{"formula": "AsB₃Sb₂", "sg": "Imm2, No. 44", "xc": "PBEsol", "polycrystalline longitudinal sound velocity [km s⁻¹]": 6.423, "aggregate shear-wave velocity VS [km s⁻¹]": 4.037, "Debye characteristic temperature from elastic data [K]": 520.7}